r2SCAN gives the (001) LiMg2Ag2 surface in #63 a specific surface energy of 0.9 J/m^2. r2SCAN gives the (201) surface of YNi4Ge2 in Pnma (no spin) a specific surface energy of 1.4 J/m^2. r2SCAN+rVV10 gives the (0001) Ge2Se3 surface in #166 a specific surface energy of 0.2 J/m^2. r2SCAN+rVV10 gives the (001) facet of (XeF2)(N2O4) in #2 a specific surface energy of 0.2 J/m^2. r2SCAN predicts that the (110) Tc7Ni9 surface in #139 has a specific surface energy of 2.7 J/m^2. r2SCAN+rVV10 gives the (010) surface of AgFeCl5 in C2/c a specific surface energy of 0.2 J/m^2. r2SCAN gives the (21-31) LaPd5 surface in #191 a specific surface energy of 1.5 J/m^2. r2SCAN predicts that the (11-23) surface of GaGeO3 in P-31m has a specific surface energy of 1.1 J/m^2. r2SCAN gives the (301) Cu4Au5 surface in #139 a specific surface energy of 1.1 J/m^2. r2SCAN predicts that the (110) Ni2TaGa surface in #225 (no spin) has a specific surface energy of 2.1 J/m^2. r2SCAN gives the (010) NbMoB surface in #63 a specific surface energy of 3.5 J/m^2. r2SCAN+rVV10 predicts that the (102) AgCd2AlSe4 surface in #121 has a specific surface energy of 0.5 J/m^2. r2SCAN+rVV10 gives the (010) Mg2HgTe3 surface in #44 a specific surface energy of 0.4 J/m^2. r2SCAN+rVV10 predicts that the (01-12) NaIn5S8 surface in #166 has a specific surface energy of 0.5 J/m^2. r2SCAN gives the (101) Cd3SiO5 surface in #129 a specific surface energy of 0.9 J/m^2. r2SCAN+U gives the (100) surface of MnGeO4 in I41md a specific surface energy of 1.1 J/m^2.